PBE gives C15 NaPt2 (Fd-3m) (at 2.5 GPa) an average DOS within approximately ±0.2 eV of the Fermi level of 0.395 states/eV per atom.
HSE06@PBE gives AlGa7P3As5 (Pm, monoclinic) (+1% isotropic strain within the (001) plane) a calculated band gap of 1.65 eV.